{"compound": "Cl/TiN(100) at a coverage of 1.4 atoms/nm² on the initially bare surface", "system": "recoil ejection of Cl from the surface, kick along the outward normal to the Cl atom, which has 1 Cl-Ti bond to the surface and is outermost, 0.71 nm² cell at 0 K", "method": "r2SCAN", "initial length of the Cl–Ti bond to the surface [Å]": 2.35, "net atomic charge from Bader analysis of the Cl atom about to be kicked [e]": -0.71, "mean Bader charge on the bonded Ti neighbors before the kick [e]": 1.89}